DFT results

compound & system & theory & remark & atoms-in-molecules (AIM) charge of the reacting Ta atom at the transition state [e] & atoms-in-molecules (AIM) charge of the reacting Hf atom at the transition state [e] & atoms-in-molecules (AIM) charge of the reacting Cl atom at the transition state [e] \\
\hline
bare cubic TaN(100), distorted & reaction HfCpCl3 → Hf(C5H5)Cl2* + Cl* (HfCpCl3 = trichloro(cyclopentadienyl)hafnium), 1.54 nm² periodic slab model & r2SCAN+rVV10 & a structure isn't fully relaxed; the ideal slab's distortion is peculiar to this cell & 1.85 & 2.19 & -0.73 \\